| Formula | Method | Ideal work of separation (W_sep) [J/m^2] | d_min (film–substrate) [angstrom] | Work function difference (Cr minus YZn) [eV] |
|---|---|---|---|---|
| Cr(110)/YZn(110) interface | r2SCAN+rVV10 | 3.37 | 2.58 | 1.12 |